Computed values

compound & system & functional & remark & log k (base 10, k in s⁻¹) for the surface reaction from the adsorbed state at 250 °C \\
\hline
a-HfO2 with a surface OH coverage of 6.7 per nm² & reaction [C4H9S]* + HfCp2Me2 → Me* + [C4H9S]Hf(C5H5)2Me (HfCp2Me2 = bis(cyclopentadienyl)dimethylhafnium) at a full inhibitor layer of butanethiol (bound by BuSH + OH* → C4H9S* + H2O; 3.3 per nm²), less one molecule per cell,, 1.19 nm² supercell, gas pressure 10 Pa & transition-state theory on rev-vdW-DF2//r2SCAN+rVV10 & not checked against measurements; an unconfirmed saddle; one patch of a glass that a learned potential made; with estimated vibrations & -0.5 \\